Compound, Symmetry, Case, Theory, Result
HfScN2F, "P-6m2, no. 187", -, GGA-PBE, average volume per atom 13.4 Å^3/atom
CrTi2N3, "P-3m1, no. 164", on the lattice of Ti2MoN3, GGA-PBEsol, average DOS within approximately ±0.2 eV of the Fermi level 0.524 states/eV per atom; near-EF spin polarization 19.39 %; largest local magnetic moment (spin contribution) 2.066 Bohr magnetons
Ga4In2Se3S3, -, "ultrathin sheet, +3% uniaxial strain along a shortest lattice vector", GGA-PBE, hole effective mass mh* harmonically averaged over directions 3.285 m0
TiV2HfO8, "Cmm2, no. 35", -, GGA-PBEsol, average DOS within approximately ±0.4 eV of the Fermi level 0.372 states/eV per atom; near-EF spin polarization 89.03 %; largest local magnetic moment (spin contribution) 1.000 Bohr magnetons